| compound | space group | system | theory | remark | result |
|---|---|---|---|---|---|
| Rh2O3(II)-type gallium(III) oxide | - | - | r2SCAN | doubtful | hole eff. mass (directional harmonic avg.) 1.970 mₑ |
| Ca5CdO6 | Cm | - | PBE+D3(BJ) | doubtful | hole eff. mass (directional harmonic avg.) 2.019 mₑ |
| rhombohedral TiSi4C5 | R3m, #160 | - | LDA | - | hole eff. mass (directional harmonic avg.) 0.757 mₑ; G_Hill 92.10 GPa; Hill Young's modulus E_H 242.1 GPa; single-crystal elastic constant C11 443.6 GPa; single-crystal elastic constant C12 120.8 GPa |
| orthorhombic B3N2P | Amm2, #38 | - | PBE+D3(BJ) | doubtful | hole eff. mass (directional harmonic avg.) 0.487 mₑ |
| La2YLuO6 | Pm | +3% uniaxial strain along [100], other dimensions held | PBE | doubtful | hole eff. mass (directional harmonic avg.) 3.073 mₑ |
| tetragonal CdSnO2 | P4/nmm, #129 | - | r2SCAN+D3(BJ) | - | hole eff. mass (directional harmonic avg.) 0.632 mₑ |
| alpha-AlF3 | R-3c | - | revPBE | doubtful | hole eff. mass (directional harmonic avg.) 3.327 mₑ |
| monoclinic BaSnP2O8 | C2/m, #12 | -4.5% uniaxial strain along [010] | PBE | doubtful | hole eff. mass (directional harmonic avg.) 1.963 mₑ |